Simulation summary

According to r2SCAN+rVV10 with HSE06 band edges, a vacancy on the H sublattice in triclinic C12H12Br2CdN2O2 (P-1, triclinic) (chemical potentials from equilibrium with the compound's decomposition products, position 2i, (x, y, z) = (0.39, 0.61, 0.15)) has a formation energy (E_F = E_g/2) of 0.99 eV.
According to DFT-HSE06, a (100)-oriented surface of tetragonal V2Ni2SrO8 (I41cd, tetragonal) (V termination above O, from the bulk band edges) has an electron affinity χ of 3.49 eV.
According to r2SCAN with HSE06 band edges, a vacancy on the As sublattice in monoclinic Hg2Ge2AsP3 (C2, monoclinic) has a charge-state transition level (0/1-) referenced to the VBM of 0.01 eV and a charge-state transition level (0/1-) under the CBM of 0.48 eV.
At the DFT-r2SCAN level, a (103)-oriented surface of tetragonal ScLaSi (I4/mmm, tetragonal) (half a plane of Sc termination above Si) shows a γ_surf of 1.23 J/m².
According to DFT-r2SCAN, a dilute La solute in Nb5GaSn2 (I4/mcm) (remark: it replaces Nb) has a solution enthalpy at the solid solubility limit of 3.10 eV and a volume change of 17.4 Å³ per solute atom.
At the DFT-r2SCAN level, a complex of a Si substitutional on Al and a native O interstitial in corundum (aluminium oxide) shows a pairing energy (energy released on pairing) for (Si_Al–O_i)^{••} formed from Si_Al^{•} + O_i^{•} of -0.16 eV, a pairing energy (energy released on pairing) for (Si_Al–O_i)^{•} formed from Si_Al^{•} + O_i^{×} of 0.25 eV, a pairing energy (energy released on pairing) for (Si_Al–O_i)′ formed from Si_Al^{•} + O_i′′ of 0.99 eV and a pairing energy (energy released on pairing) for (Si_Al–O_i)′′′ formed from Si_Al′ + O_i′′ of 0.35 eV.
According to r2SCAN with HSE06 band edges, a Li substitutional on Cd in monoclinic CdSiAsP (Cc, monoclinic) (at the chemical potential limit most favorable to the defect) has a formation energy (E_F = E_g/2) of 0.12 eV.
At the r2SCAN+rVV10 level, TaS2 (R-3m) shows a shortest Ta–S distance of 2.47 angstrom.